DFT results

| Compound | Symmetry | Case | Theory | Result |
|---|---|---|---|---|
| triclinic C₁₄H₁₀N₄Se₄ | P1̄, no. 2 | at p = 1 GPa | PBEsol+D3(BJ) | N(E) within ~0.4 eV of EF 0.132 states/eV per atom |
| tetragonal Ta₃B₂ | P4/mbm, no. 127 | - | r2SCAN+SOC | calculated E_gap 0.00 eV |
| monoclinic ZnAuSr₂ | P2₁/m, no. 11 | - | DFT (r2SCAN) | heat of formation -0.52 eV/atom |
| orthorhombic InSbS₃ | Cmc2₁, no. 36 | - | SevenNet-l3i5+D3(BJ) (machine-learned potential) | volume per atom 23.7 Å³/atom |